Task: estimate the r²SCAN+rVV10 result for Pt13Te23 (P31m, No. 157).
Answer: formation energy -0.39 eV/atom

Task: estimate the DFT (r2SCAN) result for a (100)-oriented pyrite-type palladium diarsenide surface.
Answer: surface energy 0.88 J/m2